| formula | space group | theory | electronic density of states near the Fermi level (within about 0.2 eV) [states/eV per atom] |
|---|---|---|---|
| monoclinic Y2C2IBr | Cm | PBE+D3(BJ) | 0.289 |